Computed values

wurtzite zinc oxide in P6₃mc, oxygen monovacancy (V_O), defect charge of +2 | HSE06 (remark: a lower structure may have been missed; this charge state may not be the stable one) | d(vac–Zn) for the 3 Zn atoms closest to the vacancy: 2.41 angstrom | d(vac–Zn) for the 4th nearest Zn atom: 2.51 angstrom
indium gallium zinc oxide in R3m, oxygen monovacancy (V_O), ordered cell, site: O (nearest neighbors 1 Ga, 3 Zn), charge state: 0 | HSE06 (remark: its small supercell probably lowers the symmetry; a lower structure may have been missed; this charge state may not be the stable one) | d(vac–Zn) for the 2 Zn atoms closest to the vacancy: 1.76 angstrom | d(vacancy–Zn) for the 3rd closest Zn: 1.78 angstrom | d(vacancy–Ga) for the closest Ga: 2.22 angstrom